With LAK on r2SCAN geometries, we obtain for a Zn atom (bonded to 4 O; 3.24 Å from the defect) at an O vacancy holding one H (charge +1; as H on metal; the missing O was bonded to 1 In, 1 Ga and 1 Zn; nearest metals Zn at 1.9 Å, In at 2.1 Å, Ga at 2.7 Å, Zn at 3.4 Å and Zn at 3.4 Å) in a-InGaZnO4 at a low density of 5.53 g/cm³ (remark: such values missed their lab check; a learned potential made the glass; includes a lasting rearrangement of the glass) a nuclear quadrupole coupling constant C_Q of ⁶⁷Zn of 9.2 MHz.